{"formula": "WSeTe", "sg": "Pm", "case": "+1% biaxial strain in the (001) plane", "xc": "PBE", "N(E) within ~0.4 eV of EF [states/eV per atom]": 0.309}
{"formula": "Sr2Au3Sb3O8", "sg": "R32", "case": "on the lattice of Ba2Au3Sb3O8", "xc": "PBE", "N(E) within ~0.4 eV of EF [states/eV per atom]": 0.382}
{"formula": "orthorhombic Ti2NbVO8", "sg": "Cmm2, no. 35", "case": "at 12 GPa", "xc": "RPBE", "N(E) within ~0.4 eV of EF [states/eV per atom]": 0.374, "spin polarization near the Fermi level [%]": 76.86, "largest atomic spin magnetic moment [μ_B]": 1.419}
{"formula": "In", "sg": "C2/m", "xc": "PBEsol", "N(E) within ~0.4 eV of EF [states/eV per atom]": 0.470, "energy relative to the Pm-3m phase [meV/atom]": -76.72}
{"formula": "CoNi3Si8", "sg": "Pmmm", "case": "+2% biaxial strain in the (001) plane, other dimensions held", "xc": "r2SCAN", "N(E) within ~0.4 eV of EF [states/eV per atom]": 0.180, "E_strained − E_unstrained [meV/atom]": 12.14, "avg. in-plane stress (+ = tension) [GPa]": 7.188}
{"formula": "MnAl", "sg": "Pm-3m", "xc": "r2SCAN", "remark": "not the ground state; doubtful", "N(E) within ~0.4 eV of EF [states/eV per atom]": 1.091}
{"formula": "trigonal ordered Sn0.25Si0.25Ge0.5", "sg": "P3m1, no. 156", "case": "P3m1 order with 100% unlike pairs", "xc": "PBEsol", "N(E) within ~0.4 eV of EF [states/eV per atom]": 0.118, "configurational energy (P31m ordering taken as zero) [meV/atom]": 1.696}
{"formula": "monoclinic ordered W0.5Mo0.5Se0.75Te1.25", "sg": "Pm, no. 6", "case": "+1% uniaxial strain along [010]", "xc": "optB88-vdW", "N(E) within ~0.4 eV of EF [states/eV per atom]": 0.335}
{"formula": "tetragonal VNbO4", "sg": "I-4m2, no. 119", "case": "spins ferromagnetic", "xc": "r2SCAN", "N(E) within ~0.4 eV of EF [states/eV per atom]": 0.314, "spin polarization near the Fermi level [%]": 85.23, "largest atomic spin magnetic moment [μ_B]": 1.791}
{"formula": "hexagonal CaCo2Zn9", "sg": "P6/mmm, no. 191", "case": "-3.6% biaxial strain in the (0001) plane, other dimensions held", "xc": "PBEsol", "remark": "doubtful: the average over energy may be far from the value at the Fermi level itself, and can even change the other way", "N(E) within ~0.4 eV of EF [states/eV per atom]": 0.495}
{"formula": "monoclinic NbWSe4", "sg": "C2/m, no. 12", "case": "-1% biaxial strain in the (100) plane", "xc": "vdW-DF2", "remark": "doubtful", "N(E) within ~0.4 eV of EF [states/eV per atom]": 0.472}
{"formula": "orthorhombic Mo3ReS8", "sg": "Pmm2, no. 25", "case": "-2% biaxial strain in the (010) plane", "xc": "GFN1-xTB (tight binding)", "remark": "doubtful: it relaxed to a cell whose proportions differ from the given one's by over 8%", "N(E) within ~0.4 eV of EF [states/eV per atom]": 0.230, "E_strained − E_unstrained [meV/atom]": 8.244, "avg. in-plane stress (+ = tension) [GPa]": -3.740}
{"formula": "monoclinic ordered HfS0.25Se1.25Te0.5", "sg": "Pm, no. 6", "case": "on the lattice of Mo4SSe5Te2", "xc": "PBE", "N(E) within ~0.4 eV of EF [states/eV per atom]": 0.587}
{"formula": "monoclinic Ta2VC3", "sg": "C2/c, no. 15", "xc": "PBE", "N(E) within ~0.4 eV of EF [states/eV per atom]": 0.440}
{"formula": "orthorhombic Ti3VSi8", "sg": "C222, no. 21", "case": "+2% biaxial strain in the (001) plane", "xc": "PBEsol", "N(E) within ~0.4 eV of EF [states/eV per atom]": 0.361, "E_strained − E_unstrained [meV/atom]": 13.08, "avg. in-plane stress (+ = tension) [GPa]": 7.465}
{"formula": "tetragonal CaLaC12", "sg": "P4/mmm, no. 123", "xc": "LDA", "N(E) within ~0.4 eV of EF [states/eV per atom]": 0.688}
{"formula": "filled skutterudite PrOs4P12", "xc": "PBEsol", "N(E) within ~0.4 eV of EF [states/eV per atom]": 0.606, "spin polarization near the Fermi level [%]": 58.54, "largest atomic spin magnetic moment [μ_B]": 1.748}
{"formula": "T2-V5B2Si", "case": "-0.8% biaxial strain in the (100) plane", "xc": "PBEsol", "N(E) within ~0.4 eV of EF [states/eV per atom]": 0.466, "E_strained − E_unstrained [meV/atom]": 2.417, "avg. in-plane stress (+ = tension) [GPa]": -4.481}
{"formula": "hexagonal WTi2ReS8", "sg": "P-6m2, no. 187", "xc": "PBE+D3(BJ)", "remark": "doubtful: the average over energy may be far from the value at the Fermi level itself, and can even change the other way", "N(E) within ~0.4 eV of EF [states/eV per atom]": 0.368}
{"formula": "tetragonal Li2SrTa2S7", "sg": "I4/mmm, no. 139", "case": "at 8 GPa", "xc": "AM05", "remark": "doubtful: the average over energy may be far from the value at the Fermi level itself, and can even change the other way", "N(E) within ~0.4 eV of EF [states/eV per atom]": 0.161}
{"formula": "monoclinic IrRh2Al3", "sg": "C2/m, no. 12", "case": "-2.4% biaxial strain in the (001) plane", "xc": "PBEsol", "remark": "doubtful: the average over energy may be far from the value at the Fermi level itself, and can even change the other way", "N(E) within ~0.4 eV of EF [states/eV per atom]": 0.272}
{"formula": "orthorhombic Fe2GaO4", "sg": "Imma, no. 74", "xc": "PBE", "remark": "doubtful", "N(E) within ~0.4 eV of EF [states/eV per atom]": 0.523, "spin polarization near the Fermi level [%]": 2.63}
{"formula": "bct Sn", "sg": "I4/mmm", "xc": "PW91", "N(E) within ~0.4 eV of EF [states/eV per atom]": 0.556}
{"formula": "orthorhombic ordered Hf0.5Zr0.5SiSe4", "sg": "Pmm2, no. 25", "case": "at 7.5 GPa", "xc": "r2SCAN", "N(E) within ~0.4 eV of EF [states/eV per atom]": 0.226}